{"compound": "SrLiSb", "space_group": "P-6m2", "method": "AM05", "remark": "doubtful: the gap is so narrow that the bands may be inverted", "m_e* [mₑ]": 0.60}
{"compound": "H2InBr5", "space_group": "P1", "method": "PBEsol+D3(BJ)", "formation enthalpy [eV atom⁻¹]": -0.85}
{"compound": "Mg4Zn2S4TeSe", "space_group": "Cm", "system": "+1.5% shear strain between [001] and [010]", "method": "hybrid DFT (HSE06)", "remark": "without LO-TO splitting", "highest Γ-point phonon frequency [cm^-1]": 349}
{"compound": "MgHg₃RhNi", "space_group": "No. 12", "method": "DFT (r2SCAN)", "bulk modulus B [GPa]": 93}